{"formula": "tetragonal Ag₂AlSnTe₄", "sg": "I4̄, no. 82", "xc": "r2SCAN+rVV10", "aluminum electric field gradient (Vzz) [×10²¹ V/m²]": 0.27, "Al-site field-gradient asymmetry parameter": 0.00, "magnitude of CQ(Al) [MHz]": 0.946, "frequency of the uppermost Al NQR line [MHz]": 0.284, "tin electric field gradient (Vzz) [×10²¹ V/m²]": -1.45, "Sn-site field-gradient asymmetry parameter": 0.00}
{"formula": "triclinic Cr(SeO₃)F", "sg": "P1̄, no. 2", "xc": "r2SCAN+U", "CBM effective mass [m0]": 1.70}